Calculated properties

optB88-vdW on rev-vdW-DF2 geometries gives an ordered monolayer of the phosphonic acid C6H7O3P (R-PO(OH)2 → RPO3H* + ½ H2, R = phenyl) on (110) face of bare copper (molecules packed at 3.72 per nm², 1 to a cell) (remark: not checked against measurements; a thicker slab binds a little more weakly) an average reaction energy per adsorbate (uncoated surface and gas as reference, negative = favourable) of -2.53 eV. rev-vdW-DF2 gives an ordered monolayer of the alkyne C12H5F17 (R-C≡CH → RCC* + ½ H2, R = 1H,1H,2H,2H-perfluorodecyl) on (111) face of bare rhodium (molecules packed at 2.3 per nm², 1 to a cell) (remark: not checked against measurements) an average reaction energy per adsorbate (uncoated surface and gas as reference, negative = favourable) of -2.67 eV, a monolayer formation energy per unit area from the uncoated surface and the gas (negative if favourable) of -6.1 eV/nm² and a surface work function prior to functionalisation of 5.46 eV. optB88-vdW on rev-vdW-DF2 geometries predicts that an ordered monolayer of the phosphonic acid C8H19O3P (R-PO(OH)2 → RPO3H* + ½ H2, R = octyl) on bare Al(111) (4.84 molecules per nm², 1 per cell) (remark: not checked against measurements; a thicker slab binds a little more weakly) has an average reaction energy per adsorbate (uncoated surface and gas as reference, negative = favourable) of -3.46 eV. r²SCAN+rVV10 on rev-vdW-DF2 geometries predicts that an ordered monolayer of the thiol C6HF5S (R-SH → RS* + H*, R = pentafluorophenyl, H* on a surface anion) on bare m-WO$_{3}$(001) surface (molecules packed at 1.84 per nm², 1 to a cell) (remark: not checked against measurements; protons moved, so the layer isn't quite the equation's product) has an average reaction energy per adsorbate (uncoated surface and gas as reference, negative = favourable) of -1.05 eV. r²SCAN+rVV10 on rev-vdW-DF2 geometries predicts that an ordered monolayer of the thiol C6H5F9S (R-SH → RS* + H*, R = 1H,1H,2H,2H-perfluorohexyl, H* on a surface anion) on pristine (110) surface of rutile SnO$_{2}$ (molecules packed at 2.33 per nm², 1 to a cell) (remark: not checked against measurements; sensitive to the slab's thickness) has an average reaction energy per adsorbate (uncoated surface and gas as reference, negative = favourable) of -2.65 eV. optB88-vdW on rev-vdW-DF2 geometries predicts that an ordered monolayer of the phosphonic acid C10H6F17O3P (R-PO(OH)2 → RPO3H* + ½ H2, R = 1H,1H,2H,2H-perfluorodecyl) on (0001) face of bare ruthenium (molecules packed at 2.65 per nm², 1 to a cell) (remark: not checked against measurements) has an average reaction energy per adsorbate (uncoated surface and gas as reference, negative = favourable) of -2.95 eV. r²SCAN+rVV10 on rev-vdW-DF2 geometries predicts that an ordered monolayer of the alcohol C4H10O (R-OH → RO* + H*, R = butyl, H* on a surface anion) on bare m-ZrO$_{2}$(001) surface (molecules packed at 2.48 per nm², 2 to a cell) (remark: not checked against measurements; the surface may rebuild to a lower form) has an average reaction energy per adsorbate (uncoated surface and gas as reference, negative = favourable) of -2.52 eV. rev-vdW-DF2 gives an ordered monolayer of the amine C4H11N (R-NH2 → RNH2*, R = butyl) on uncoated RuAl(110) substrate (molecules packed at 3.99 per nm², 1 to a cell) (remark: not checked against measurements; r2SCAN+rVV10's magnetism here may be an artefact) an average reaction energy per adsorbate (uncoated surface and gas as reference, negative = favourable) of -1.29 eV, a monolayer formation energy per unit area from the uncoated surface and the gas (negative if favourable) of -5.1 eV/nm² and a surface work function prior to functionalisation of 4.95 eV. optB88-vdW on rev-vdW-DF2 geometries gives an ordered monolayer of the carboxylic acid C8H8O2 (R-COOH → RCOO* + H*, R = benzyl, H* on a surface anion) on bare m-HfO$_{2}$($\bar{1}$11) surface (molecules packed at 4.58 per nm², 2 to a cell) (remark: not checked against measurements) an average reaction energy per adsorbate (uncoated surface and gas as reference, negative = favourable) of -2.57 eV. r²SCAN+rVV10 on rev-vdW-DF2 geometries predicts that an ordered monolayer of the carboxylic acid C7H5F9O2 (R-COOH → RCOO* + ½ H2, R = 1H,1H,2H,2H-perfluorohexyl) on uncoated NiAl(110) substrate (molecules packed at 2.47 per nm², 2 to a cell) (remark: not checked against measurements) has an average reaction energy per adsorbate (uncoated surface and gas as reference, negative = favourable) of -1.95 eV and a surface work function prior to functionalisation of 4.85 eV. BEEF-vdW on rev-vdW-DF2 geometries gives an ordered monolayer of the aminosilane C16H34F3NSi (O-H* + R-SiMe2(NMe2) → O-SiMe2R* + HNMe2, R = 12,12,12-trifluorododecyl) on 4H-SiC(0001) surface with 1 ML OH (one per outermost Si atom) (molecules packed at 2.44 per nm², 1 to a cell) (remark: not checked against measurements; on the hexagonally stacked one of this polytype's two terraces) an average reaction energy per adsorbate (uncoated surface and gas as reference, negative = favourable) of -0.61 eV. rev-vdW-DF2 predicts that an ordered monolayer of the phosphonic acid C2H7O3P (R-PO(OH)2 → RPO3H* + ½ H2, R = ethyl) on (111) face of bare gold (molecules packed at 4.58 per nm², 1 to a cell) (remark: not checked against measurements; without the herringbone reconstruction) has an average reaction energy per adsorbate (uncoated surface and gas as reference, negative = favourable) of -0.53 eV, a monolayer formation energy per unit area from the uncoated surface and the gas (negative if favourable) of -2.4 eV/nm² and a surface work function prior to functionalisation of 5.44 eV. rev-vdW-DF2 gives an ordered monolayer of C6H6O (R-OH → RO* + H*, R = phenyl, H* on a surface anion) on bare RuO2(110) (3.4 molecules per nm², 2 per cell) (remark: not checked against measurements; r2SCAN+rVV10's magnetism here may be an artefact; without spin, though the layer may be magnetic) an average reaction energy per adsorbate (uncoated surface and gas as reference, negative = favourable) of -2.07 eV and a monolayer formation energy per unit area from the uncoated surface and the gas (negative if favourable) of -7.1 eV/nm². BEEF-vdW on rev-vdW-DF2 geometries gives an ordered monolayer of the amine C4H11N (R-NH2 → RNH2*, R = butyl) on bare β-Ga$_{2}$O$_{3}$(010) (molecules packed at 4.37 per nm², 3 to a cell) (remark: not checked against measurements; the uncoated surface has a lower, rebuilt form; includes a rearrangement of the surface) an average reaction energy per adsorbate (uncoated surface and gas as reference, negative = favourable) of -1.48 eV. optB88-vdW on rev-vdW-DF2 geometries predicts that an ordered monolayer of the carboxylic acid C3H6O2 (R-COOH → RCOO* + ½ H2, R = ethyl) on bare Ir(111) (3.93 molecules per nm², 1 per cell) (remark: not checked against measurements; a thicker slab probably binds a little more strongly) has an average reaction energy per adsorbate (uncoated surface and gas as reference, negative = favourable) of -1.02 eV. optB88-vdW on rev-vdW-DF2 geometries predicts that an ordered monolayer of the alcohol C18H38O (R-OH → RO* + ½ H2, R = octadecyl) on bare Ta(110) (3.72 molecules per nm², 2 per cell) (remark: not checked against measurements) has an average reaction energy per adsorbate (uncoated surface and gas as reference, negative = favourable) of -4.31 eV.